Simulation summary

Crystal & Symmetry & System & Functional & Remark & Result \\
\hline
FeCo2Pt & P4/mmm & neutral Co-on-Pt antisite, 32-atom cell, from the pure elements & r2SCAN & - & formation energy E_f 0.78 eV \\
Ti5VC3N3 & #6 & neutral missing Ti atom (next to 1 C and 5 N), 24-atom supercell, referenced to the pure elements & HSE06 & doubtful: it includes the strain energy of another functional's geometry & formation energy E_f 4.67 eV \\
KScTl2I6 & R3 & neutral Tl vacancy (site 1 of 2), 30-atom cell & PBEsol & doubtful: the moment doesn't fit the electron count, so bands are partly filled on this k-mesh & computed max. energy gap near E_F 1.888 eV; computed E_LUMO − E_HOMO 0.000 eV \\
In4AlAs3Sb2 & #8 & - & HSE06 & - & computed energy band gap 0.24 eV \\
PdNiF2 & #166 & (11-20) face, 4.3 Å slab & PBEsol & doubtful & net magnetic moment μ 0.49 μB/atom \\
L11-ordered AuCu & - & (10-10) face, 12.2 Å slab & HSE06 & - & near-Fermi-level density of states (DOS, window half-width ≈ 0.2 eV) 0.235 states/eV per atom \\
Sn3Si5CGe7 & #8 & neutral missing Ge atom (site 1 of 7), simulation box of 48 atoms & PBEsol & - & near-Fermi-level density of states (DOS, window half-width ≈ 0.4 eV) 0.165 states/eV per atom \\
VPd2Ag & #123 & (110) face, 9.8 Å slab & rVV10 & - & near-Fermi-level density of states (DOS, window half-width ≈ 0.2 eV) 0.858 states/eV per atom \\